Simulation summary

According to DFT-r2SCAN, orthorhombic AlCoSi (space group Pnma) has a mass density of 5.06 g cm⁻³, a ΔE vs. competing phases of 117 meV per atom, a cohesive energy of the solid of 4.64 eV atom⁻¹ and a density of states at the Fermi level of 0.28 per eV per atom.

According to r²SCAN+rVV10, monoclinic BiClO5Te2 (space group Cm) has a mass density of 5.95 g cm⁻³ and a cohesive energy of the solid of 3.75 eV atom⁻¹.

According to DFT-r2SCAN, Li2Zn3O4 (space group Cmcm) has a mass density of 4.67 g cm⁻³, a ΔE vs. competing phases of 36 meV per atom and a cohesive energy of the solid of 3.83 eV atom⁻¹.

According to DFT-r2SCAN, Na6CdSn2 (space group P-62m) has a mass density of 3.25 g cm⁻³, a cohesive energy of the solid of 1.69 eV atom⁻¹ and a density of states at the Fermi level of 0.50 per eV per atom.

According to r²SCAN+rVV10, orthorhombic GeSeTe (space group I2_12_12_1) has a mass density of 5.03 g cm⁻³, a ΔE vs. competing phases of 21 meV per atom and a cohesive energy of the solid of 3.24 eV atom⁻¹. Experimentally, GeSeTe (β) has a density of 5.2 g/cm³ (phase obtained by shock compression).

At the DFT-PBE level, orthorhombic CrPSSe2 (space group Fdd2) shows a mass density of 4.01 g cm⁻³, a ΔE vs. competing phases of 33 meV per atom and a cohesive energy of the solid of 3.53 eV atom⁻¹.

According to r²SCAN+rVV10, trigonal K2O8RbSmV2 (space group P-3m1) has a mass density of 3.84 g cm⁻³ and a ΔE vs. competing phases of 15 meV per atom.

According to r²SCAN+rVV10, monoclinic Nd3(OH)9·4H2O (space group P2_1/m) has a mass density of 3.92 g cm⁻³ and a ΔE vs. competing phases of 10 meV per atom.

According to r²SCAN+U, tetragonal F17K5O6V12 (space group P4/mmm) has a mass density of 3.90 g cm⁻³.

At the r²SCAN+rVV10 level, MnF3 (space group C2/c) shows a mass density of 3.84 g cm⁻³, a ΔE vs. competing phases of -82 meV per atom and a cohesive energy of the solid of 4.40 eV atom⁻¹. As measured, it has a density of 3.701 g/cm³ (monoclinic, VF3 type, powder, 291 K, X-ray diffraction) and a cohesive energy of 4.12 eV per atom (heats of formation).

At the DFT-r2SCAN level, orthorhombic Ca6MgTl2 (space group Immm) shows a mass density of 3.52 g cm⁻³ and a cohesive energy of the solid of 2.31 eV atom⁻¹.

According to r²SCAN+U, CdCl2-type cobalt chloride has a mass density of 3.25 g cm⁻³ and a ΔE vs. competing phases of -442 meV per atom. When CoCl2 (R-3m) is measured, the density is 3.356 g/cm³ (given as specific gravity).

At the DFT-r2SCAN level, KCr3S5 (space group C2/m) shows a mass density of 3.36 g cm⁻³ and a cohesive energy of the solid of 4.06 eV atom⁻¹.

According to DFT-r2SCAN, Ta4NbAs2P3 (space group P63/mmc) has a mass density of 10.70 g cm⁻³, a ΔE vs. competing phases of 32 meV per atom, a cohesive energy of the solid of 6.29 eV atom⁻¹ and a density of states at the Fermi level of 0.25 per eV per atom.

At the r²SCAN+rVV10 level, rhombohedral CsSe5YZn3 (space group R3m) shows a mass density of 5.18 g cm⁻³ and a cohesive energy of the solid of 3.65 eV atom⁻¹.

At the r²SCAN+U level, orthorhombic KNd2NiO5 (space group Immm) shows a mass density of 5.98 g cm⁻³, a ΔE vs. competing phases of 44 meV per atom and a density of states at the Fermi level of 0.31 per eV per atom.

According to DFT-r2SCAN, tetragonal ErMo2O7 (space group I4/mmm) has a mass density of 6.46 g cm⁻³, a ΔE vs. competing phases of 177 meV per atom and a density of states at the Fermi level of 0.11 per eV per atom.

At the r²SCAN+rVV10 level, monoclinic PRuS (space group P2_1/c) shows a mass density of 6.01 g cm⁻³ and a cohesive energy of the solid of 5.23 eV atom⁻¹. When PRuS (P21/c) is measured, the density is 6.04 g/cm³ (arsenopyrite type, 298 K, X-ray density).

According to r²SCAN+rVV10, monoclinic GeN3P (space group Cc) has a mass density of 4.08 g cm⁻³, a ΔE vs. competing phases of 24 meV per atom and a cohesive energy of the solid of 4.73 eV atom⁻¹.

At the DFT-PBE level, tetragonal Ba2HSb (space group I-42d) shows a mass density of 4.82 g cm⁻³, a ΔE vs. competing phases of 165 meV per atom and a cohesive energy of the solid of 2.87 eV atom⁻¹.

At the r²SCAN+U level, cubic CeCs2I6Li (space group Fm-3m) shows a mass density of 4.29 g cm⁻³ and a ΔE vs. competing phases of 8 meV per atom.

At the DFT-r2SCAN level, tetragonal HfNi2Si2 (space group I4/mmm) shows a mass density of 8.76 g cm⁻³, a ΔE vs. competing phases of -8 meV per atom, a cohesive energy of the solid of 5.78 eV atom⁻¹ and a density of states at the Fermi level of 0.47 per eV per atom.

According to DFT-PBE, hexagonal KNbSe2 (space group P6_3/mmc) has a mass density of 5.18 g cm⁻³, a ΔE vs. competing phases of 34 meV per atom and a cohesive energy of the solid of 4.27 eV atom⁻¹.

At the DFT-r2SCAN level, monoclinic GdGeKTe4 (space group P2_1) shows a mass density of 5.10 g cm⁻³, a ΔE vs. competing phases of 22 meV per atom and a cohesive energy of the solid of 3.49 eV atom⁻¹.